Simulation summary

r²SCAN+U shifted to the HSE06 gap predicts that VOF2 in P1 has a refractive index at 589 nm (at 54° from a) of 1.99, a refractive index at 589 nm (at 43° from b) of 2.11 and a refractive index at 589 nm (at 43° from c) of 2.52. r²SCAN+rVV10 predicts that GeSb₂Se₄ in R3m has an electrons per atom (filled shells, Se 4p) of 4.4 and a band centre from the valence band top (filled shells, Se 4p) of -3.44 eV.